Computed values

formula  space group  system  method  volume per atom [Å³/atom]
Cd4SSeTe2  P3m1  P3m1 order with 30% unlike pairs  PBE  32.0